crystal	symmetry	functional	result	lab value
CoF2 (cobalt fluoride)	P4_2/mnm	r²SCAN+U	density 4.59 g/cm³; energy above competing phases -343 meV/atom	density = 4.43 g/cm³
ordered Zr0.5Ti0.5S3	Pm	r²SCAN+rVV10	density 3.48 g/cm³; energy above competing phases 17 meV/atom; cohesive energy 4.95 eV/atom	-
Sc4Ir2In5	Pbam	r2SCAN	density 8.27 g/cm³; energy above competing phases 23 meV/atom; cohesive energy 4.51 eV/atom; states at Fermi level 0.49 per eV per atom	-
L12 Pd3Sn	Pm-3m	r2SCAN	density 11.35 g/cm³; energy above competing phases -41 meV/atom; cohesive energy 4.39 eV/atom; states at Fermi level 0.21 per eV per atom	-
Ho2Pt8B	Amm2	r2SCAN	density 16.88 g/cm³; energy above competing phases 35 meV/atom; states at Fermi level 0.41 per eV per atom	-
Mn2AgZn9	P4/mmm	r2SCAN	density 7.85 g/cm³; energy above competing phases 15 meV/atom; cohesive energy 1.95 eV/atom; states at Fermi level 0.29 per eV per atom	-
Ca3MoN4	Pmn2_1	r2SCAN	density 3.46 g/cm³; energy above competing phases -70 meV/atom; cohesive energy 5.09 eV/atom	-
Ba6ZrS8	Fm-3m	r2SCAN	density 3.91 g/cm³; energy above competing phases 33 meV/atom; cohesive energy 5.07 eV/atom	-
Sr2CuAs2O8	C2/m	r²SCAN+U	density 5.16 g/cm³; energy above competing phases 180 meV/atom	-
Y3InTe2	Immm	r2SCAN	density 5.93 g/cm³; energy above competing phases 17 meV/atom; cohesive energy 4.48 eV/atom; states at Fermi level 0.22 per eV per atom	-
RePd3	C2/m	r²SCAN+rVV10	density 14.40 g/cm³; energy above competing phases 46 meV/atom; cohesive energy 5.31 eV/atom; states at Fermi level 0.86 per eV per atom	-
Li2Ni12P7	P-6	r²SCAN+rVV10	density 6.45 g/cm³; energy above competing phases -19 meV/atom; cohesive energy 4.75 eV/atom; states at Fermi level 0.52 per eV per atom	-
In3S4	R-3m	optB86b-vdW	density 5.01 g/cm³; energy above competing phases 15 meV/atom; states at Fermi level 0.15 per eV per atom	-
Ca2RuGe2	C2/m	r2SCAN	density 5.01 g/cm³; energy above competing phases 36 meV/atom; cohesive energy 4.27 eV/atom; states at Fermi level 0.54 per eV per atom	-
RbNa2ScCl6	C2	r²SCAN+rVV10	density 2.15 g/cm³; energy above competing phases 27 meV/atom; cohesive energy 3.85 eV/atom	-
monoclinic vanadium(III) oxide	-	r²SCAN+U	density 4.91 g/cm³; energy above competing phases -47 meV/atom	V2O3 (corundum, R-3c): density = 4.87 g/cm³ (given as specific gravity)
Sn4As3	R-3m	r2SCAN	density 6.53 g/cm³; energy above competing phases 10 meV/atom; cohesive energy 3.12 eV/atom; states at Fermi level 0.28 per eV per atom	-
Ca2RhIrO6	C2/m	r2SCAN	density 6.98 g/cm³; cohesive energy 5.30 eV/atom	-
GdV2O4	I4_1/amd	r2SCAN	density 6.71 g/cm³; energy above competing phases 53 meV/atom; cohesive energy 6.45 eV/atom; states at Fermi level 0.10 per eV per atom	-
antifluorite magnesium germanide	Fm-3m	r2SCAN	density 3.14 g/cm³; energy above competing phases -103 meV/atom; cohesive energy 2.79 eV/atom	density = 3.08 g/cm³ (antifluorite)
Li2VF5	C2/c	r²SCAN+U	density 3.18 g/cm³; energy above competing phases 2 meV/atom	-
Li2ZrS3	C2/m	r²SCAN+D4	density 3.13 g/cm³; energy above competing phases -49 meV/atom	-
CaAl2Si6O16	P1	r2SCAN	density 2.60 g/cm³; energy above competing phases 20 meV/atom; cohesive energy 6.41 eV/atom	-
VSCl	C2/m	r²SCAN+rVV10	density 3.28 g/cm³; energy above competing phases 0 meV/atom; cohesive energy 4.56 eV/atom	-